r²SCAN+rVV10 predicts that clean Si-Co-Si trilayer-terminated CoSi$_{2}$(111) with adsorbed CH$_{4}$ (adsorbed as the whole molecule, 0.91 per square nanometre) has a d$_{min}$(C_ads···Si_surf), nonbonded of 3.84 angstrom and a largest adsorption-induced change in C-H bond length of 0.002 angstrom.